DFT results

RPBE on r²SCAN geometries gives substitutional Rh on the Si site in TiSi (titanium monosilicide) (Pnma) (rich limits from the elemental reference phases or the onset of spontaneous vacancy formation, neglecting secondary compound phases) (remark: not checked against measurements) a solution energy of Rh under Ti-rich conditions, relative to bulk Rh of -0.64 eV and a solution energy of Rh under Si-rich conditions, relative to bulk Rh of 0.84 eV.
r²SCAN with half a core hole gives an O atom (neighbours Ga at 1.81 Å (which has 4 O), Ga at 1.83 Å (4 O), Zn at 1.99 Å (4 O)) in amorphous Ga-Zn mixed oxide with a molar Ga-to-Zn ratio of 1:2 (quenched structure 1, no defects, broadening of 1 eV, energy axis shifted so the ZnO peak matches experiment) (remark: such values missed their lab check; a learned potential made the glass) an O K-edge absorption onset at a cross section of 0.25 Mb of 532.90 eV, an absorption-weighted mean photon energy ⟨E⟩ at the O K edge from 528 to 548 eV of 539.01 eV, an O K-edge XAS peak position (1st of 3 peaks) of 536.9 eV, an O K-edge XAS peak position (peak 2 of 3) of 538.4 eV and an O K-edge XANES peak position (peak 3 of 3) of 546.5 eV.
B3LYP-D4/C-PCM with no outer waters gives [Ba(OH)(H₂O)₇]+ in water (triangular dodecahedron, spin multiplicity 1) a bond length R(Ba–OH) of 2.640 angstrom, a length of the shortest Ba–OH₂ bond of 2.803 angstrom and a longest Ba–OH2 bond length of 3.021 angstrom.
PBEsol on HSE06 geometries predicts that substitutional Co in C (carbon) (Fd3̄m) (charge -2, spin 3/2, about Td symmetry, nucleus: Co with 4 C at 1.78 Å, part of the defect and with the most spin) has a spin density integrated over the atom's Voronoi cell of 1.581 electrons.
ωB97M-V//ωB97X-D3(BJ) gives the gas-phase protolysis WF6 + CH3SH → W(CH3S)F5 + HF an Eckart tunnelling correction κ for the highest-energy TS at 100 °C of 1.2, an Eckart tunnelling correction κ for the highest-energy TS at 200 °C of 1.1, an Eckart tunnelling correction κ for the highest-energy TS at 300 °C of 1.1 and an Eckart tunnelling correction κ for the highest-energy TS at 400 °C of 1.1.
DD-RSH-CAM gives substitutional Gd on the Al site in Al₇BN₈ (Cm) (ordered compound, not a random alloy, Wyckoff site 4b, 4 × N at d_avg = 1.90 Å) a nearest-neighbour Gd–N distance, charge state +2 of 2.16 angstrom, an off-center displacement of Gd (charge state +2) of 0.78 angstrom, a nearest-neighbour Gd–N distance, charge state 0 of 2.15 angstrom, an off-center displacement of Gd (charge state 0) of 0.06 angstrom, a nearest-neighbour Gd–N distance, charge state -1 of 2.20 angstrom and an off-center displacement of Gd (charge state -1) of 0.12 angstrom.
r2SCAN predicts that an O atom (bonded to 2 In and 1 Ga; 2.68 Å from the defect) at an O vacancy holding one H (charge +1; as H on metal; the missing O was bonded to 1 In and 2 Ga; nearest metals Ga at 1.7 Å, Ga at 2.1 Å, In at 2.5 Å, Ga at 3.0 Å and Zn at 3.6 Å) in amorphous phase of In-Ga-Zn-O with 3:2:1 cation stoichiometry (remark: such values missed their lab check; a learned potential made the glass) has a ¹⁷O NMR quadrupolar coupling parameter C_Q of 5.39 MHz and an electric-field-gradient (EFG) asymmetry η of 0.25.
RPBE gives interfacial In at coincident Cu(111)/Ti(0001) (solute coverage 1 atom per 0.66 nm², 4:3 coincidence cell, 30° rotation, Ti strained -0.6% and -0.6%) (remark: the same calculation in r2SCAN missed its lab check; an idealized interface, with no sites tried inside the Ti; the conductor would break within itself first) a ΔW_sep per solute atom (Rice-Wang), solute on the Cu fracture surface, negative for embrittlement of -0.88 eV.
ωB97M-V with measured sublimation enthalpies predicts that the reaction WO2Cl2(g) + 3/11 chd(g) → W(s) + 3/11 CO2(g) + 15/11 CO(g) + 2 HCl(g) + 1/11 H2O(g) (chd: 1,3-cyclohexadiene) (remark: this method missed its lab check) has a reaction enthalpy ΔH at T = 298 K of 1.64 eV.
PBEsol ΔSCF on r²SCAN geometries gives Be on Ga's site next to C on O's site in beta-Ga2O3 (C2/m) (charge +1, on the O site with 3 Ga at 1.84 to 1.94 Å and the Ga site with 4 O at 1.84 to 1.87 Å, atom: Be with 2 O at 1.52 to 1.55 Å and 1 C at 1.68 Å, part of the defect) (remark: such values missed their lab check, which had only other elements) a Be 1s binding energy minus that of beryllium substituting for gallium in charge state -1 of -0.08 eV.
r²SCAN+rVV10 predicts that a Si atom (in SiH3; bonded to 3 H, and to Si of the surface) of reacted Si2H6 (split into H5NSi (with NH2 from the slab, with no bond to the surface) and SiH3 (on Si)) on (NH₂ + H)/Si(100)-(2×1) (one pair per dimer, all NH₂ on one side of the row) (surface coverage 0.85 nm⁻²) (remark: other products may be lower) has a smallest bond length d(Si–H) of 1.48 angstrom, a d_max(Si–H) of 1.49 angstrom, a d(Si_ads–Si_surf) of 2.34 angstrom and a height along the surface normal, measured from the adsorbate-free slab's topmost heavy atom of 0.4 angstrom.
transition-state theory on r²SCAN+rVV10 predicts that a single Zn atom adsorbed on monolayer 1T-ZrS₂ (remark: this method missed its lab check on barriers; a lower route may have been missed; may depend on the cell and k-mesh) has a per-path rate constant for hopping in the lowest-barrier direction at 25 °C of 4.8e+08 s⁻¹, a per-path rate constant for hopping in the lowest-barrier direction at 100 °C of 3.4e+09 s⁻¹, a per-path rate constant for hopping in the lowest-barrier direction at 250 °C of 3.2e+10 s⁻¹ and a per-path rate constant for hopping in the lowest-barrier direction at 400 °C of 1.1e+11 s⁻¹.
HSE06 gives substitutional Fe on the Ga site next to substitutional As on the N site in wurtzite gallium nitride (P6₃mc) (charge 0, spin 5/2, about C3v symmetry, nucleus: N with 3 Ga at 1.94 Å and 1 Fe at 1.95 Å, 1.95 Å from the atom with the most spin, mean of 3 alike) a ¹⁴N Fermi contact hyperfine constant of 4.42 MHz, an axial part b of the ¹⁴N hyperfine interaction (A∥ = a_iso + 2b) of 0.90 MHz, a ¹⁴N nuclear quadrupole coupling constant of -1.25 MHz, an EFG asymmetry (V_xx − V_yy)/V_zz of 0.28, a spin density integrated over the atom's Voronoi cell of 0.162 electrons and a s-orbital spin population in the atom's PAW sphere of 0.009 electrons.
r²SCAN+rVV10 gives a neutral S atom on Si's site in clean strained-Si (001) surface (2×1, −3.0% in-plane strain) (periodic surface cell, 2.22 nm²) a mean bond distance from S in the top atomic layer to neighbouring host atoms of 2.32 angstrom, a mean S–host bond length d_avg at a site in the second atomic layer of 2.35 angstrom, a mean sulfur–host bond length in the third atomic layer between the dimer rows of 2.43 angstrom, an average S–host bond length, fourth atomic layer, between dimer rows of 2.43 angstrom and a mean host–S bond length for substitutional S in the ninth atomic layer of 2.41 angstrom.
r2SCAN predicts that Tiᵢ migration in wurtzite beryllium oxide (path: the lowest for long-range travel within one plane, charge +2) (remark: not checked against measurements) has a diffusion barrier of 1.22 eV and a pressure derivative of the migration barrier, dE_m/dP of -0.6 Å³.
r²SCAN+rVV10 predicts that the ligand transfer F* + TiCl4 → Cl* + TiFCl3, which hands Cl to a top Ga atom (originally bonded to 5 F) on amorphous GaF₃ model (1.39 nm^2 surface supercell) (remark: not checked against measurements; one site of one small amorphous model) has an energy of the most stable bound configuration located relative to reactants at infinite separation of -2.35 eV and a reaction energy from the most strongly bound state found to the separated products of 1.78 eV.